Computed values

Crystal & Space group & System & Functional & Result \\
\hline
tetragonal Li5Ca3Zn2 & P4/mbm & - & r²SCAN with the coupling to phonons & electronic heat capacity coefficient calculated with r2SCAN, after any correction for spin-orbit interaction 19.98 mJ/(mol K²) \\
HoNiC2 & Amm2 & - & r²SCAN with the coupling to phonons & electronic heat capacity coefficient calculated with r2SCAN, after any correction for spin-orbit interaction 3.72 mJ/(mol K²) \\
ScTaRu2 & Fm-3m & - & Eliashberg theory (on r²SCAN's linear response, with PBEsol's spin-orbit correction) & electronic heat capacity coefficient calculated with r2SCAN, after any correction for spin-orbit interaction 0.90 mJ/(mol K²); anisotropic Migdal–Eliashberg critical temperature T_c (r²SCAN, SOC-corrected where applicable) 0.0 K; electron-phonon coupling constant λ 0.05; r2SCAN-based isotropic Migdal–Eliashberg critical temperature corrected for spin-orbit interaction where applicable 0.0 K; electron–phonon coupling constant times mean square phonon energy (r2SCAN, including any spin–orbit correction) 30 meV²; electron-phonon-coupling-weighted log-average phonon energy 20.9 meV \\
Sc2AgSi2 & P4/mbm & - & r²SCAN with the coupling to phonons & electronic heat capacity coefficient calculated with r2SCAN, after any correction for spin-orbit interaction 8.78 mJ/(mol K²) \\
monoclinic Dy3CS2 & C2/m & spin-orbit: if heavy & r²SCAN with the coupling to phonons & electronic heat capacity coefficient calculated with r2SCAN, after any correction for spin-orbit interaction 4.71 mJ/(mol K²) \\
HoPd5As & P4/mmm & - & r²SCAN with the coupling to phonons & electronic heat capacity coefficient calculated with r2SCAN, after any correction for spin-orbit interaction 5.16 mJ/(mol K²) \\
hexagonal Sc3SnN2 & P6_3/mmc & - & Eliashberg theory (on r²SCAN's linear response, with PBEsol's spin-orbit correction) & electronic heat capacity coefficient calculated with r2SCAN, after any correction for spin-orbit interaction 3.55 mJ/(mol K²); anisotropic Migdal–Eliashberg critical temperature T_c (r²SCAN, SOC-corrected where applicable) 0.0 K; electron-phonon coupling constant λ 0.17; isotropic Eliashberg T_c 0.0 K; electron–phonon coupling constant times mean square phonon energy (r2SCAN, including any spin–orbit correction) 245 meV²; logarithmic average phonon frequency ω_log in r2SCAN, including any spin-orbit correction 27.9 meV \\
tetragonal Nb2Se & P4/nmm & - & r²SCAN with the coupling to phonons & electronic heat capacity coefficient calculated with r2SCAN, after any correction for spin-orbit interaction 8.51 mJ/(mol K²) \\
orthorhombic ZrTa2C3 & Immm & - & Eliashberg theory (on r²SCAN's linear response, with PBEsol's spin-orbit correction) & electronic heat capacity coefficient calculated with r2SCAN, after any correction for spin-orbit interaction 6.77 mJ/(mol K²); anisotropic Migdal–Eliashberg critical temperature T_c (r²SCAN, SOC-corrected where applicable) 6.9 K; electron-phonon coupling constant λ 0.71; isotropic Eliashberg T_c 6.7 K; r2SCAN Fermi-surface spread of the superconducting gap Δ_k, including any spin-orbit correction 28 %; r2SCAN London penetration depth λ_L in the clean limit, including any SOC correction 38 nm \\
CeHf3N4 & R-3m & - & Eliashberg theory (on r²SCAN's linear response, with PBEsol's spin-orbit correction) & electronic heat capacity coefficient calculated with r2SCAN, after any correction for spin-orbit interaction 10.05 mJ/(mol K²); anisotropic Migdal–Eliashberg critical temperature T_c (r²SCAN, SOC-corrected where applicable) 0.3 K; electron-phonon coupling constant λ 0.33; r2SCAN-based isotropic Migdal–Eliashberg critical temperature corrected for spin-orbit interaction where applicable 0.0 K; electron–phonon coupling constant times mean square phonon energy (r2SCAN, including any spin–orbit correction) 495 meV²; electron-phonon-coupling-weighted log-average phonon energy 26.4 meV \\
cubic NiRu3Al4 & Im-3m & spin-orbit: if heavy & r²SCAN with the coupling to phonons & electronic heat capacity coefficient calculated with r2SCAN, after any correction for spin-orbit interaction 8.02 mJ/(mol K²) \\
orthorhombic La2Sn5 & Cmmm & - & Eliashberg theory (on r²SCAN's linear response, with PBEsol's spin-orbit correction) & electronic heat capacity coefficient calculated with r2SCAN, after any correction for spin-orbit interaction 7.86 mJ/(mol K²); anisotropic Migdal–Eliashberg critical temperature T_c (r²SCAN, SOC-corrected where applicable) 0.5 K; r2SCAN electron-phonon coupling constant λ including any spin-orbit correction 0.48; r2SCAN-based isotropic Migdal–Eliashberg critical temperature corrected for spin-orbit interaction where applicable 0.4 K; r2SCAN London penetration depth λ_L in the clean limit, including any SOC correction 83 nm; coherence length ξ of the defect-free superconductor from r2SCAN, with any correction for spin-orbit interaction 1141 nm \\
Sc5SbSe4 & Immm & - & Eliashberg theory (on r²SCAN's linear response, with PBEsol's spin-orbit correction) & electronic heat capacity coefficient calculated with r2SCAN, after any correction for spin-orbit interaction 23.92 mJ/(mol K²); anisotropic Migdal–Eliashberg critical temperature T_c (r²SCAN, SOC-corrected where applicable) 5.8 K; electron-phonon coupling constant λ 0.79; isotropic Eliashberg T_c 5.1 K; r2SCAN Fermi-surface spread of the superconducting gap Δ_k, including any spin-orbit correction 82 %; r2SCAN London penetration depth λ_L in the clean limit, including any SOC correction 57 nm \\
Sr2Cu2In & Immm & - & r²SCAN with the coupling to phonons & electronic heat capacity coefficient calculated with r2SCAN, after any correction for spin-orbit interaction 7.68 mJ/(mol K²) \\
tetragonal Ni4CuAl3 & P4/mmm & - & r²SCAN with the coupling to phonons & electronic heat capacity coefficient calculated with r2SCAN, after any correction for spin-orbit interaction 10.88 mJ/(mol K²) \\
MAX-phase Ti2GaC & - & - & r²SCAN with the coupling to phonons & electronic heat capacity coefficient calculated with r2SCAN, after any correction for spin-orbit interaction 3.62 mJ/(mol K²) \\
hexagonal Ta2Cr3Si & P6_3/mmc & - & Eliashberg theory (on r²SCAN's linear response, with PBEsol's spin-orbit correction) & electronic heat capacity coefficient calculated with r2SCAN, after any correction for spin-orbit interaction 5.02 mJ/(mol K²); anisotropic Migdal–Eliashberg critical temperature T_c (r²SCAN, SOC-corrected where applicable) 0.0 K; electron-phonon coupling constant λ 0.18; r2SCAN-based isotropic Migdal–Eliashberg critical temperature corrected for spin-orbit interaction where applicable 0.0 K; electron–phonon coupling constant times mean square phonon energy (r2SCAN, including any spin–orbit correction) 164 meV²; electron-phonon-coupling-weighted log-average phonon energy 25.3 meV \\
orthorhombic CaTi2N3 & Immm & - & r²SCAN with the coupling to phonons & electronic heat capacity coefficient calculated with r2SCAN, after any correction for spin-orbit interaction 7.67 mJ/(mol K²) \\
orthorhombic Ba3Ag3In & Cmcm & - & r²SCAN with the coupling to phonons & electronic heat capacity coefficient calculated with r2SCAN, after any correction for spin-orbit interaction 17.03 mJ/(mol K²) \\
monoclinic Ba2CaRh & C2/m & spin-orbit: if heavy & r²SCAN with the coupling to phonons & electronic heat capacity coefficient calculated with r2SCAN, after any correction for spin-orbit interaction 9.39 mJ/(mol K²) \\
tetragonal Cu3SiS4 & I-42m & - & r²SCAN with the coupling to phonons & electronic heat capacity coefficient calculated with r2SCAN, after any correction for spin-orbit interaction 24.32 mJ/(mol K²) \\
tetragonal Rh2Zn3 & P4/m & - & r²SCAN with the coupling to phonons & electronic heat capacity coefficient calculated with r2SCAN, after any correction for spin-orbit interaction 2.69 mJ/(mol K²) \\
Ho5ZnSe4 & I4/m & - & r²SCAN with the coupling to phonons & electronic heat capacity coefficient calculated with r2SCAN, after any correction for spin-orbit interaction 9.63 mJ/(mol K²) \\
hexagonal Sc3Ni2Al4 & P-6 & - & r²SCAN with the coupling to phonons & electronic heat capacity coefficient calculated with r2SCAN, after any correction for spin-orbit interaction 8.39 mJ/(mol K²) \\